{"formula": "TaAgCl6", "sg": "R-3", "xc": "LDA (VWN)", "theoretical lowest direct bandgap [eV]": 1.979}
{"formula": "YCdRbF6", "sg": "P312", "xc": "GGA-PBEsol", "frequency of the lowest Γ-point optical mode (negative values denote imaginary frequencies) [cm⁻¹]": 64.41, "average electronic part of the relative permittivity": 2.064, "long-wavelength refractive index n_∞ averaged over polarisation directions": 1.437, "optical anisotropy Δn (n_e − n_o)": -0.070}
{"formula": "ZnHgBeSe3", "sg": "Imm2", "xc": "HSE", "theoretical lowest direct bandgap [eV]": 1.660}
{"formula": "BiCdMgLi2Sb", "sg": "Pmm2", "xc": "r2SCAN+D3(BJ)", "excess enthalpy over a mechanical mixture of P-4m2 Li2MgCdBi2 and P-4m2 Li2MgCdSb2 [meV atom⁻¹]": 2.396}
{"formula": "Zn4In3Pd", "sg": "P4/mmm", "xc": "DFT-LDA", "density of states within about 0.2 eV of the Fermi energy [states/eV per atom]": 0.323}
{"formula": "RuNb2HfN4", "sg": "P3m1", "xc": "PET-OMat-S (machine-learned potential)", "frequency of the lowest Γ-point optical mode (negative values denote imaginary frequencies) [cm⁻¹]": -147.9}
{"formula": "RbBa2TaO5", "sg": "Immm", "case": "-1.6% biaxial strain in the (010) plane", "xc": "SevenNet-l3i5+D3(BJ) (machine-learned potential)", "elastic strain energy [meV atom⁻¹]": 5.643, "direction-averaged in-plane stress σ_ip (positive for tension) [GPa]": -3.200}
{"formula": "ordered Rb0.5K1.5NaSb", "sg": "P3m1", "xc": "HSE", "frequency of the lowest Γ-point optical mode (negative values denote imaginary frequencies) [cm⁻¹]": 39.75}
{"formula": "CsBi2F7", "sg": "Cmmm", "case": "+0.75% uniaxial strain along [001]", "xc": "r²SCAN", "remark": "without LO-TO splitting", "highest-frequency Γ mode without LO–TO splitting [cm⁻¹]": 453}
{"formula": "BeRb2Cs2AsP", "sg": "R3m", "case": "(0001) in-plane biaxial strain of +2.25%, no out-of-plane cell relaxation", "xc": "r²SCAN", "⟨d_NN⟩ [angstrom]": 2.957, "min. P–1NN distance [angstrom]": 1.989, "longest center-to-vertex distance in the P coordination polyhedron [angstrom]": 1.989}
{"formula": "CaAgSbO4", "sg": "I-4", "xc": "MACE-MPA-0 (machine-learned potential)", "remark": "doubtful: it relaxed to a cell whose proportions differ from the given one's by over 8%", "heat of formation [eV per atom]": -1.6}
{"formula": "c-BAs", "case": "under uniaxial strain of +2% in the [001] direction", "xc": "HSE", "theoretical band gap [eV]": 1.7, "measured": "unstrained BAs (cubic, F-43m): band gap = 1.81 eV"}
{"formula": "Pb2ZnBeP2As2", "sg": "P1", "xc": "optPBE-vdW", "theoretical band gap [eV]": 0.0}
{"formula": "AgPtZn2", "sg": "Pmmm", "xc": "HSE", "theoretical band gap [eV]": 0.0}
{"formula": "GaYF6", "sg": "Fm-3m", "xc": "SevenNet-0 (machine-learned potential)", "polycrystalline longitudinal elastic wave velocity v_l [km s⁻¹]": 6.582, "speed of sound (shear waves, polycrystal) [km s⁻¹]": 3.346, "Debye temperature Θ_D from the average sound velocity [K]": 432.0}
{"formula": "ordered Al0.5Ga0.5PO4", "sg": "C2", "xc": "GGA-PBEsol", "heat of formation [eV per atom]": -2.4}
{"formula": "HfTiTa2Ge2", "sg": "P4mm", "xc": "r²SCAN", "mass density [g/cm³]": 11.49, "⟨d_NN⟩ [angstrom]": 2.693, "mean Hf–neighbor distance (5 nearest neighbors) [angstrom]": 2.753, "mean Ti–neighbor distance (5 nearest neighbors) [angstrom]": 2.753}
{"formula": "AgLuLi", "sg": "P-62m", "xc": "vdW-DF-cx", "remark": "doubtful: it includes the strain energy of another functional's geometry", "heat of formation [eV per atom]": -0.1}
{"formula": "In3AgRh2", "sg": "P4/mmm", "xc": "SevenNet-l3i5 (machine-learned potential)", "G_H [GPa]": 8.41, "Young's modulus (Voigt–Reuss–Hill average) [GPa]": 24.58, "elastic stiffness coefficient c11 [GPa]": 115.2, "elastic stiffness coefficient c12 [GPa]": 106.6, "elastic stiffness coefficient c13 [GPa]": 93.92, "elastic stiffness coefficient c33 [GPa]": 120.6}
{"formula": "hexagonal ZrO", "sg": "P-62m", "xc": "HSE03", "theoretical band gap [eV]": 0.0}
{"formula": "XA-type CoFe2Si", "xc": "HSE", "remark": "doubtful: the run may have ended in a false, metastable or unconverged electronic or spin state", "frequency of the lowest Γ-point optical mode (negative values denote imaginary frequencies) [cm⁻¹]": -377.4}
{"formula": "2H-CrS2", "sg": "P63/mmc", "case": "+3.6% shear strain between [11-20] and [0001]", "xc": "rVV10", "remark": "without LO-TO splitting", "highest-frequency Γ mode without LO–TO splitting [cm⁻¹]": 488}
{"formula": "PtPdFe2", "sg": "I-4m2", "xc": "EAM (force field)", "maximum phonon frequency at Γ (simulation cell) [cm⁻¹]": 243.4}
{"formula": "Al4NP2Sb", "sg": "P3m1", "xc": "GGA-PBEsol", "Debye temperature Θ_D from the average sound velocity [K]": 314.2}